BaSn(PO4)2 (P-3) by r2SCAN -> electron effective mass m* 0.67 m₀
Zr₅InPb₃ (P6₃/mcm) by r2SCAN -> interband ε2 at 3 eV 15, interband ε2 at 5 eV 13
Sr2Pt2Cd (Immm) by r2SCAN -> reflection dip wavelength λ_dip 600 nm, reflectance at the dip 40 %
C₈H₁₆CuIN₂ (C222₁) by r2SCAN+rVV10 -> first-order pressure coefficient of the electronic gap 264 meV/GPa, computed hydrostatic deformation potential of the gap (dE_g/dlnV) -2.49 eV, computed hydrostatic deformation potential of the lowest direct gap (dE/d ln V) -2.55 eV, inverse volume compressibility 9.4 GPa
Y₂RhPtIn₄ (Amm2) by r2SCAN -> interband ε2 at 0.5 eV 40, interband ε2 at 0.75 eV 35, interband ε2 at 1 eV 26, interband ε2 at 1.25 eV 21, interband ε2 at 1.5 eV 22, interband ε2 at 2 eV 18
W₅Mo₄ (C2/m) by r2SCAN -> average Bader volume of W 16.4 Å3, average Bader volume of Mo 15.0 Å3
K2LiPt2O6 (C2/m) by r2SCAN -> formation energy per atom -1.20 eV per atom
Y3Pt2CuIn3 (P-62m) by r2SCAN -> principal component of the electric field gradient at the yttrium site 5.45 ×10²¹ V/m², asymmetry parameter of the electric field gradient at Y 0.07, principal component of the electric field gradient at the copper site 3.07 ×10²¹ V/m², asymmetry parameter of the electric field gradient at Cu 0.00, abs(CQ) for Cu 16.3 MHz, maximum copper nuclear quadrupole resonance (NQR) frequency 8.17 MHz
ScFe₂In (Pmma) by r2SCAN -> magnetic moment per atom 0.00 μB per atom
C₁₆H₁₂Br₂CuN₂O₂ (P1̄) by HSE06 -> highest Cu on-site moment magnitude within atom-centered spheres 0.70 μ_B
FrHgPuSe3 (Cmcm) by r2SCAN+rVV10 shifted to the HSE06 gap -> n(0) 2.44, electronic contribution to the dielectric constant 5.95, refractive index at 589 nm 2.81, long-wavelength birefringence 0.230, Δn(589 nm) 0.493, E_onset (direct absorption, α = 1/μm) 1.88 eV
Sr₂AgZn (P2₁/m) by r2SCAN -> ρλ figure of merit along the worst transport axis 31.1 ×10⁻¹⁶ Ω m²